Computed values

r2SCAN+rVV10 predicts that ordered Sn0.5Ge0.5Se2 in P-42c (remark: without LO-TO splitting) has a top optical phonon of 307 cm-1.